Compound, Symmetry, System, Functional, Remark, Result
ordered Na0.5Li0.5Ga4, C2/m, -, PET-OMat-S (machine-learned potential), without LO-TO splitting, ω_max(Γ) 237 cm-1
FeB-type TiSi, Pnma, "(010) surface plane, d_slab = 7.3 Å", PBEsol, doubtful: it includes the strain energy of another functional's geometry, γ_surf 2.2 J/m^2
KNaSe, Pnma, "(001) surface plane, d_slab = 8.8 Å", PBE, -, computed E_g^dir 1.759 eV
Y2TeO6, R-3, "neutral Te self-interstitial (Te_i), 36-atom supercell, referenced to the pure elements", SevenNet-l3i5 (machine-learned potential), -, E_form 1.8 eV
InAlN2, Pmn21, "(100) surface, 9.9 Å film", HSE06@PBE, -, E_vac − E_CBM 3.9 eV
GeCr2SiSe6, -, 2D form, r²SCAN, -, maximum site-projected spin moment 2.973 Bohr magnetons
AuAg, R-3m, "(11-20) surface plane, d_slab = 7.3 Å", PBE, -, work function Φ 4.5 eV
BAlSb2, R3m, "Ge-for-B substitution (Ge_B), substituted fraction x = 1/7", MACE-MPA-0 (machine-learned potential), -, substitutional energy -1.1 eV
AuCu2Al, Pmmm, -, PBEsol, -, min. optical phonon freq. at Γ (imag. as negative) 113.4 cm-1
Al2Si2O7, C2/c, "(001) surface, 4.4 Å film", optB88-vdW, -, IP 6.5 eV
Al2NP, R-3m, "(11-20) surface, 6.3 Å film", r²SCAN, doubtful, D(E) averaged from about 0.2 eV below to about 0.2 eV above E_F 0.129 states/eV per atom
EuPtGa3, Fmm2, -, PBEsol, -, total magnetic moment per atom 1.4 μB per atom
TiSb2, I4/mcm, "(101) surface plane, d_slab = 11.0 Å", PBE, -, γ_surf 0.9 J/m^2
rutile VO2, P42/mnm, "(100) surface, 9.2 Å film", PBEsol, -, total magnetic moment per atom 0.3 μB per atom
AgCuF4, P2_1/c, "(001) surface plane, d_slab = 8.6 Å", LDA, -, work function Φ 7.5 eV
TiTaAl4, Amm2, -, PBEsol, -, lattice parameter a 3.975 Å; lattice parameter b 3.902 Å; unit cell dimension c 12.15 Å; volumetric mass density 5.932 g/cm³; mean NN distance 2.712 Å; minimum distance between any two atoms 2.700 Å
fluorite-type NiSi2, -, "(111) surface plane, d_slab = 12.6 Å", WC, -, D(E) averaged from about 0.2 eV below to about 0.2 eV above E_F 0.319 states/eV per atom
ordered MoSe0.5Te1.5, Pmm2, "Sb-for-Te substitution (Sb_Te) (site 1 of 3), substituted fraction x = 1/12", r2SCAN+rVV10, -, computed max. energy gap near E_F 0.587 eV; computed occupied-unoccupied gap 0.000 eV
MoRu, P-6m2, -, LDA (VWN), -, D(E) averaged from about 0.2 eV below to about 0.2 eV above E_F 0.895 states/eV per atom; avg. Fermi velocity v_F 5.135 10⁵ m/s
orthorhombic MoGe2, -, "(001) surface plane, d_slab = 4.3 Å", MACE-MPA-0 (machine-learned potential), -, γ_surf 1.8 J/m^2
NiSb2Te4, R-3m, "sheet, 2 layers", rev-vdW-DF2, -, mean NN distance 2.858 Å; thickness between the outermost atoms 24.00 Å; average interlayer distance d 13.41 Å
GaAl2PAs2, Imm2, "(010) surface plane, d_slab = 6.0 Å", PBE, -, IP 5.4 eV
GaAl2P3, Imm2, "(100) surface plane, d_slab = 7.7 Å", r²SCAN, -, IP 5.9 eV
Y3InN4, R-3m, "Cd-for-Y substitution (Cd_Y) (site 1 of 2), substituted fraction x = 1/12", HSE06, -, computed max. energy gap near E_F 1.725 eV; computed occupied-unoccupied gap 0.000 eV; net μ_spin per cell 0.999 Bohr magnetons; maximum site-projected spin moment 0.135 Bohr magnetons